Formula	Space group	Case	Method	Remark	Electronic DOS in a window of about ±0.2 eV centered on the Fermi energy [states/eV per atom]
monoclinic CsRbAuF₆	Cm	under biaxial strain of +2% in the (010) plane	HSE06	doubtful: the average over energy may be far from the value at the Fermi level itself, and can even change the other way	0.582